pair of neutral Ne and Na atoms in vacuum, most stable electronic state found, E = 0 for the dissociated atoms by scalar-relativistic LDA (remark: not checked against measurements) => interaction energy at a separation of 0.1 Å 8360.3 eV, interaction energy at a separation of 0.125 Å 5866.8 eV, interaction energy at a separation of 0.15 Å 4334.3 eV, interaction energy at a separation of 0.2 Å 2621.3 eV, interaction energy at a separation of 0.25 Å 1704.3 eV, interaction energy at a separation of 0.3 Å 1141.5 eV
an isolated pair of neutral K and Au atoms, lowest electronic state found, relative to the separate atoms by scalar-relativistic ωB97M-V (remark: not checked against measurements) => interaction energy at a separation of 0.7 Å 678.3 eV, interaction energy at a separation of 0.8 Å 403.1 eV, interaction energy at a separation of 0.9 Å 246.3 eV, interaction energy at a separation of 1 Å 155.3 eV, interaction energy at a separation of 1.1 Å 100.2 eV, interaction energy at a separation of 1.2 Å 65.51 eV
an isolated pair of neutral Si and Ru atoms, lowest electronic state found, relative to the separate atoms by scalar-relativistic r2SCAN (remark: not checked against measurements) => interaction energy at a separation of 1.1 Å 58.89 eV, interaction energy at a separation of 1.2 Å 35.16 eV, interaction energy at a separation of 1.3 Å 20.56 eV, interaction energy at a separation of 1.4 Å 11.43 eV, interaction energy at a separation of 1.5 Å 5.309 eV, interaction energy at a separation of 1.6 Å 1.294 eV
an isolated pair of neutral Ne and Co atoms, lowest electronic state found, relative to the separate atoms by scalar-relativistic MP2 (remark: not checked against measurements) => interaction energy at a separation of 1 Å 42.76 eV, interaction energy at a separation of 1.1 Å 26.73 eV, interaction energy at a separation of 1.2 Å 16.93 eV, interaction energy at a separation of 1.3 Å 10.60 eV, interaction energy at a separation of 1.4 Å 6.435 eV, interaction energy at a separation of 1.5 Å 4.204 eV